Crystal	Space group	Theory	Remark	ScAl3–ZrAl3 mixing energy (Pm-3m endmembers as reference) [meV atom⁻¹]
ZrScAl6	Fm-3m, cubic	rVV10	doubtful: it includes the strain energy of another functional's geometry	-8.667